Calculated properties

In2Ti (100) (No. 65), 8.5 Å thick film by r2SCAN meta-GGA => surface energy 1.0 J/m2
La8AgCu2 (C2/m), (110) surface, 14.8 Å film by r2SCAN meta-GGA => surface energy 0.9 J/m2
Ag2In (I41/amd), (101) surface, 8.2 Å film by HSE06 hybrid DFT (remark: doubtful: it includes the strain energy of another functional's geometry) => surface energy 0.8 J/m2
AlNiHf (10-10) (No. 189), 11.8 Å thick film by PET-OMat-S (machine-learned potential) => surface energy 2.1 J/m2
Tl2Li3Br5 (010) (No. 12), 4.2 Å thick film by PET-OMat-S (machine-learned potential) => surface energy 0.1 J/m2
CuNiLaCa (010) (No. 38), 7.9 Å thick film by rev-vdW-DF2 (remark: doubtful: it includes the strain energy of another functional's geometry) => surface energy 1.0 J/m2
HfN (P63/mmc), (10-10) surface, 8.1 Å film by PET-OMat-S (machine-learned potential) => surface energy 1.5 J/m2
GaHg2CsSe4 (001) (No. 23), 13.7 Å thick film by HSE06 hybrid DFT => surface energy 0.1 J/m2
plutonium oxybromide (100) (No. 129), 10.1 Å thick film by optPBE-vdW (remark: doubtful: it includes the strain energy of another functional's geometry) => surface energy 0.8 J/m2
PdCa3Ba (10-10) (No. 194), 14.1 Å thick film by DFT (PBEsol) => surface energy 0.4 J/m2
AuCs2Br7 (100) (No. 139), 4.0 Å thick film by DFT (PBEsol) => surface energy 0.1 J/m2
HfMoN2 (Pnma), (100) surface, 8.1 Å film by HSE12s (remark: doubtful: it includes the strain energy of another functional's geometry) => surface energy 3.5 J/m2
NbLi2F6 (10-10) (No. 162), 4.3 Å thick film by r2SCAN meta-GGA => surface energy 0.4 J/m2
GaPdCaSr (110) (No. 38), 10.7 Å thick film by PET-OMat-S (machine-learned potential) => surface energy 0.6 J/m2
FeTlBr3 (001) (No. 62), 7.5 Å thick film by DFT-LDA (remark: doubtful: it includes the strain energy of another functional's geometry) => surface energy 0.2 J/m2
MoTa2Si2 (100) (No. 127), 9.8 Å thick film by DFT (PBEsol) => surface energy 2.6 J/m2